When a surface Ga atom (bonded to 3 O, and to F of the adsorbate; 1.2 Å below the adsorbate-free surface's top heavy atom) beside intact adsorbed WF6 on bare non-crystalline InGaZnO4 (coverage 0.86 per nm²) is calculated with PBEsol ΔSCF on r2SCAN+rVV10 geometries (remark: its lab check passed, but had no case like this; one small patch, and a learned potential made the glass; partly dissociated, with a bond stretched by over 18%; its calibration, in a metal, may not carry over; a bond of the surface opens), the core-level Ga 2p3/2 binding energy (from the vacuum level of the adsorbate-free surface, calibrated to one measured line) is 1123.84 eV.

When a Ga atom (bonded to 3 Cl, and to Ni of the surface) of intact adsorbed GaCl3 on bare NiAl(110) (coverage 1.08 per nm²) is calculated with PBEsol ΔSCF on r2SCAN+rVV10 geometries (remark: its lab check passed, but had no case like this; its calibration, in a metal, may not carry over; at best metastable, as a reacted form is lower), the core-level Ga 2p3/2 binding energy (from the Fermi level, calibrated to one measured line) is 1117.01 eV.

We ran PBEsol ΔSCF on r2SCAN+rVV10 geometries on a surface Ga atom (bonded to 3 O, and to N of the adsorbate; 0.1 Å below the adsorbate-free surface's top heavy atom) beside the adsorbed product of the step SiMe3(NMe2) → SiMe3* + NMe2* on bare β-Ga2O3(010) (coverage 0.73 per nm²) (remark: its lab check passed, but had no case like this; the surface is metastable, as it has a lower form; its calibration, in a metal, may not carry over; the product may have lower forms) and found that its core-level Ga 2p3/2 binding energy (from the vacuum level of the adsorbate-free surface, calibrated to one measured line) is 1122.69 eV.

We ran r2SCAN ΔSCF on r2SCAN+rVV10 geometries on a Ga atom (in C4H10Ga; bonded to 2 C, and to Co and Si of the surface) of reacted GaEt3 (split into C4H10Ga (on Co and Si) and C2H5 (on Si)) on clean CoSi2(111) with the surface stacking sequence Si/Co/Si (coverage 0.91 per nm²) (remark: its lab check passed, but had no case like this; its calibration, in a metal, may not carry over; other products may be lower) and found that its core-level Ga 2p3/2 binding energy (from the Fermi level, calibrated to one measured line) is 1115.83 eV.

We ran HSE06 ΔSCF on r2SCAN+rVV10 geometries on a surface Ga atom (bonded to 3 N, and to S of the adsorbate; 0.1 Å above the adsorbate-free surface's top heavy atom) beside reacted EtSH (split into C2H5S (on Ga) and H (on N)) on bare GaN (10-10) substrate (coverage 1.01 per nm²) (remark: its lab check passed, but had no case like this; its calibration, in a metal, may not carry over; other products may be lower) and found that its core-level Ga 2p3/2 binding energy (from the vacuum level of the adsorbate-free surface, calibrated to one measured line) is 1121.83 eV.

We ran RPBE ΔSCF on r2SCAN+rVV10 geometries on a Ga atom (in C2H5Ga; bonded to C, and to 3 Rh of the surface) of reacted GaEt3 (split into C2H5Ga (on Rh) and 2 × C2H5 (on Rh)) on adsorbate-free Rh (111) facet (coverage 1.01 per nm²) (remark: its lab check passed, but had no case like this; its calibration, in a metal, may not carry over; other products may be lower) and found that its core-level Ga 2p3/2 binding energy (from the Fermi level, calibrated to one measured line) is 1116.09 eV.

When a Ga atom (in C2H6Ga; bonded to 2 C, and to O of the surface) of reacted GaMe3 (split into C2H6Ga (on O) and CH3 (on Si)) on amorphous SiO2 with 4.1 Si-CH3 groups/nm² (coverage 0.69 per nm²) is calculated with r2SCAN ΔSCF on r2SCAN+rVV10 geometries (remark: its lab check passed, but had no case like this; one small patch, and a learned potential made the glass; its calibration, in a metal, may not carry over; other products may be lower), the core-level Ga 2p3/2 binding energy (from the vacuum level of the adsorbate-free surface, calibrated to one measured line) is 1123.15 eV.

When a Ga atom (bonded to 3 Cl, and to O of the surface) of intact adsorbed GaCl3 on hydroxylated α-Al2O3(0001) surface with 15.3 bridging OH groups per nm² (coverage 0.73 per nm²) is calculated with PBEsol ΔSCF on r2SCAN+rVV10 geometries (remark: its lab check passed, but had no case like this; its calibration, in a metal, may not carry over), the core-level Ga 2p3/2 binding energy (from the vacuum level of the adsorbate-free surface, calibrated to one measured line) is 1122.98 eV.